Within HSE06@PBE, KLaZr2O6 (Pmm2) is found to have a calculated E_gap of 5.33 eV.
Within r2SCAN+D3(BJ), Sn2GeSiO8 (P2/m) (-2% biaxial strain parallel to (001)) is found to have a calculated E_gap of 2.72 eV.
Within B3LYP, BiAgCl4 (C2/m) is found to have a calculated E_gap of 2.85 eV.
Within DFT (PBE), W6PdZn (P4/mmm) (-2.4% uniaxial strain along [110], other dimensions held) is found to have a calculated E_gap of 0.00 eV.
B2 MnNi (pressure: 10 GPa) was studied in MS2, where its calculated E_gap equals 0.00 eV. As measured, MnNi (L1_0, P4/mmm) at ambient pressure has a band gap of 0 eV (a metal, no gap).
HfNbVTiO8 (Pmmm) was studied in HSE06 hybrid DFT, where its calculated E_gap equals 0.00 eV.
Within PW91, ThCr2Si2-type Rh2BaAs2 ([100] axis strained by +2%, remaining dimensions unchanged) is found to have a calculated E_gap of 0.00 eV.
Within B3LYP, indium monochloride (I4/mmm) is found to have a calculated E_gap of 2.74 eV.